[TASK] interstitial H near the interface of nitrided SiO2 on 4H-SiC(11-20), distance to interface 2 = 3.8 Å, in a-SiO2, CN(N) = 1 at q = +1, CN(Si) = 1 at q = -1 (remark: one site in one model; its depth differs with its charge; the same calculation in HSE06 missed its lab check): +1/-1 trap level above the valence band edge of 4H-SiC = 2.02 eV
[HSE06] an O vacancy near the interface of Al2O3 on 4H-SiC(0001), 5.9 Å into the amorphous Al2O3 from interface 1, the Si face, (0001), of 4H-SiC against Al2O3, at a site bonded to 3 Al (remark: one site in one model; a metastable level; includes a wider rearrangement of the stack; not converged with the cell's size; a lower structure may be missing; this method missed its lab check): +2/+1 trap level above the valence band edge of 4H-SiC = 2.08 eV, E_C − ε(+2/+1) of 4H-SiC = 1.05 eV, +2/+1 CTL referenced to the VBM of amorphous Al2O3 = 4.23 eV, (+2/+1) charge transition level below the CBM of amorphous Al2O3 = 1.20 eV